compound	symmetry	theory	lowest optical-branch frequency at the BZ center (negative for an imaginary mode) [cm⁻¹]
CoMoRu₂	P6̄m2, No. 187	PET-OMat-S (machine-learned potential)	103.8
CoFe₅Ni₄	P4/m, No. 83	DFT (PBEsol)	173.3
CoCu2	Fm-3m	DFT (PBEsol)	176.8
CoCrMnSi	F4̄3m, No. 216	MACE-MPA-0 (machine-learned potential)	194.2